Calculated properties

crystal	symmetry	functional	result
ReTe₂ (rhenium ditelluride)	No. 2	r2SCAN+rVV10	average Bader charge of Re 0.26 e; average Bader charge of Te -0.13 e
C₁₅H₁₇CuN₅O	No. 4	r2SCAN+rVV10	average Bader charge of Cu 1.12 e; average Bader charge of C 0.16 e; average Bader charge of O -1.19 e; average Bader charge of N -0.61 e; average Bader charge of H 0.05 e
Sr8Mn2FeN8	C2/m	r²SCAN	average Bader charge of Sr 1.43 e; average Bader charge of Mn 0.87 e; average Bader charge of Fe 0.10 e; average Bader charge of N -1.66 e
Zr₂FeCo₃	No. 194	r²SCAN	average Bader charge of Zr 1.36 e; average Bader charge of Fe -0.31 e; average Bader charge of Co -0.81 e